Calculated properties

r²SCAN molecular dynamics run on bare buckled-dimer Si(100)-p(2×2) + Br (1.7 nm⁻²), recoil ejection of Br from the surface, kick along the outward normal to the Br atom, which has 1 Br-Si bond to the surface and is outermost, 1.18 nm² cell at 0 K, one trajectory after a recoil of 4.976 eV finished: rise of the Br (at 16 fs) = 0.54 Å, rise of the Br (at 34.28 fs) = 1.07 Å, rise of the Br (at 52.32 fs) = 1.51 Å, rise of the Br (at 80.14 fs) = 2.05 Å, rise of the Br (at 111.94 fs) = 2.55 Å, rise of the Br (at 147.71 fs) = 3.04 Å